Calculated properties

* monoclinic S4 Ta1 W1 in Cm, monoclinic: r2SCAN density of states within about 0.2 eV of the Fermi energy 0.370 states/eV per atom
* S-MgCuAl2: PBE+D3(BJ) density of states within about 0.2 eV of the Fermi energy 0.263 states/eV per atom
* orthorhombic OsB2 in Pmmn, (100) surface, 8.7 Å film: r2SCAN density of states within about 0.2 eV of the Fermi energy 0.231 states/eV per atom
* delta′-NbN in P63/mmc, (11-20) surface, 8.9 Å film: LDA (VWN) density of states within about 0.2 eV of the Fermi energy 0.420 states/eV per atom
* WRuO4, (010) film, about 14 Å thick ({110} on the underlying tetragonal axes), with Se for the outermost O: PBEsol density of states within about 0.2 eV of the Fermi energy 0.461 states/eV per atom
* monoclinic Hf1 S3 Se1 Sn1 in Cm, monoclinic, nanosheet, thickness 1 layer: LDA density of states within about 0.2 eV of the Fermi energy 0.142 states/eV per atom
* CuNi3 in Pm-3m, (111) surface, 10.1 Å film: PBEsol (remark: doubtful) density of states within about 0.2 eV of the Fermi energy 1.368 states/eV per atom, spin polarization near the Fermi level -61.87 %
* face-centered cubic Ru: WC+SOC density of states within about 0.2 eV of the Fermi energy 1.046 states/eV per atom, Fermi velocity averaged over the Fermi surface 6.883 10⁵ m/s
* monoclinic Re1 S4 W1 in C2/m, monoclinic, nanosheet, thickness 1 layer: LDA density of states within about 0.2 eV of the Fermi energy 0.547 states/eV per atom
* La1 Se1, (001)-cut slab, thickness ≈ 9 Å: PBE density of states within about 0.2 eV of the Fermi energy 0.488 states/eV per atom
* trigonal C1 Hf1 Mo1 N1 in P3m1, trigonal, (11-20)-oriented surface, 8.8 Å thin film: LDA density of states within about 0.2 eV of the Fermi energy 0.575 states/eV per atom
* monoclinic O4 Ti1 V1 in Pc, monoclinic, (010)-oriented surface, 13.7 Å thin film: PBEsol density of states within about 0.2 eV of the Fermi energy 0.314 states/eV per atom, spin polarization near the Fermi level 98.80 %, maximum site-projected spin moment 0.984 μB
* monoclinic Au1 In4 in C2/m, monoclinic, (100)-oriented surface, 12.1 Å thin film: PBEsol density of states within about 0.2 eV of the Fermi energy 0.419 states/eV per atom
* FeB-type TiB: LDA density of states within about 0.2 eV of the Fermi energy 0.500 states/eV per atom
* tetragonal Fe3 Pd2 Pt1 in P4/mmm, tetragonal, (110)-oriented surface, 5.8 Å thin film: PBEsol density of states within about 0.2 eV of the Fermi energy 0.927 states/eV per atom, spin polarization near the Fermi level -74.80 %, maximum site-projected spin moment 3.315 μB
* gamma-LiFeO2 in I4_1/amd, tetragonal, (001)-oriented surface, 6.3 Å thin film: PBE (remark: not the ground state) density of states within about 0.2 eV of the Fermi energy 0.391 states/eV per atom, spin polarization near the Fermi level -31.63 %, maximum site-projected spin moment 3.577 μB
* Au2 Nb3, (001)-cut slab, ca. 8 Å thick, outermost gold exchanged for zinc: PBEsol density of states within about 0.2 eV of the Fermi energy 1.004 states/eV per atom
* trigonal Cd1 Cu1 S2 in P3m1, trigonal: PBE density of states within about 0.2 eV of the Fermi energy 0.544 states/eV per atom, Fermi velocity averaged over the Fermi surface 3.572 10⁵ m/s
* monoclinic Cu2 Pt1 in P2_1/m, monoclinic, (001)-oriented surface, 12.8 Å thin film: r2SCAN density of states within about 0.2 eV of the Fermi energy 0.404 states/eV per atom
* Ag, (10-10)-cut slab, ca. 10 Å thick, outermost silver exchanged for palladium: PW91 density of states within about 0.2 eV of the Fermi energy 0.314 states/eV per atom
* MgPtO2 in R-3m, (11-20) surface, 5.9 Å film: WC density of states within about 0.2 eV of the Fermi energy 1.062 states/eV per atom
* monoclinic Ge2 Nb1 Si2 Ti1 in C2, monoclinic, (100)-oriented surface, 8.6 Å thin film: PBEsol density of states within about 0.2 eV of the Fermi energy 0.583 states/eV per atom
* rhombohedral Ni1 Te1 in R-3m, rhombohedral: LDA (VWN) density of states within about 0.2 eV of the Fermi energy 0.650 states/eV per atom, Fermi velocity averaged over the Fermi surface 5.288 10⁵ m/s
* hexagonal Al1 Rh1 Th1 in P-62m, hexagonal, (10-10)-oriented surface, 18.4 Å thin film: LDA density of states within about 0.2 eV of the Fermi energy 0.719 states/eV per atom